We ran r2SCAN+rVV10 on SrHgCl6 [P-1] and found that its Hg 5d orbital occupancy per atom is 9.9, its occupied Hg 5d band centre relative to the VBM is -5.17 eV, its Cl 3p orbital occupancy per atom is 5.4 and its occupied Cl 3p band centre relative to the VBM is -1.74 eV.

When Fe3Ni2Rh [No. 65] is calculated with DFT-r2SCAN, the resistivity × MFP, worst axis is 11.9 ×10⁻¹⁶ Ω m² and the current spin polarisation P is 36 %.

We ran DFT-r2SCAN on MgTaPd4 [No. 12] and found that its calculated band gap in the presence of spin-orbit coupling is 0.00 eV.

When Fr2Al2Sb2O7 [No. 164] is calculated with DFT-r2SCAN, the average Bader charge of Fr is 0.88 e, the average Bader charge of Al is 2.57 e, the average Bader charge of Sb is 1.86 e and the average Bader charge of O is -1.51 e.